Computed values

[HSE06+SOC] GaSb/In0.3125Al0.6875As on In0.75Al0.25As(110): electron barrier from the first layer into the second = -0.309 eV, hole barrier from the first layer into the second = 1.03 eV, calculated first layer's gap = 0.589 eV, calculated second layer's gap = 1.30 eV
[r²SCAN+rVV10] CrB(111) [Cmcm]/AlGaN2(110) [Pmc2_1] [wurtzite (10-10)] interface, fit 2: shortest distance across = 1.58 Å, interface dipole = 1.11 eV
[r²SCAN+rVV10] vertical PtSeS/ZrS2 heterostructure of monolayers: binding energy = 14.4 meV/Å², spacing = 3.25 Å, interface dipole = -0.0222 eV
[r²SCAN+rVV10] P63mc InN(10-10) on Cm ScAl3N4(010) [wurtzite (11-20)]: work of separation = 2.02 J/m², shortest distance across = 1.92 Å, interface dipole = 0.744 eV
[r2SCAN meta-GGA] Ta6C2N (P-31m): volume = 13.6 Å³/atom
[r²SCAN+rVV10 with HSE06 band edges] HfO2(110) (polar orthorhombic hafnia type) covered by V(110): electron barrier = 1.51 eV
[r2SCAN meta-GGA] a-HfO2 covered by Sr3Ir (remark: a learned potential made the glass): work function of the parted electrode = 2.58 eV
[r²SCAN+rVV10] MoSeS on WS2: binding energy = 17.7 meV/Å², spacing = 3.41 Å, interface dipole = 0.0282 eV
[r²SCAN+rVV10] Fm-3m Ac(111) on F-43m BAs(111)A, fit 2 (remark: this method failed a lab check: work of separation): work of separation = 3.36 J/m²
[r²SCAN+rVV10 with HSE06 band edges] K2Te(110) [Fm-3m]/KMnF3(110) [Pm-3m] heterojunction: valence offset (film less substrate) = 1.41 eV, conduction offset (film less substrate) = -0.887 eV
[r²SCAN+rVV10 with HSE06 band edges] GaP(110) [F-43m]/Si2N2O(110) [Cmc2_1] heterojunction: valence offset (film less substrate) = 1.95 eV, conduction offset (film less substrate) = -2.49 eV
[r²SCAN+rVV10 with HSE06 band edges] F-43m InP(110) on Fd-3m CoAl2O4(110): valence offset (film less substrate) = 1.61 eV, conduction offset (film less substrate) = -2.09 eV